At the DFT-HSE06 level, Y on Si's site in diamond cubic Si (Fd-3m) (charge 0, spin 1/2, about C1 symmetry, nucleus: Si with 4 Si at 2.34 to 2.36 Å, 5.27 Å from the atom with the most spin) (remark: sensitive to the k-mesh; the isotropic part lacks core polarization) shows a principal ²⁹Si hyperfine value (smallest in size) of -21.0 MHz, a principal ²⁹Si hyperfine value (middle in size) of -21.2 MHz and a principal ²⁹Si hyperfine value (largest in size) of -32.8 MHz.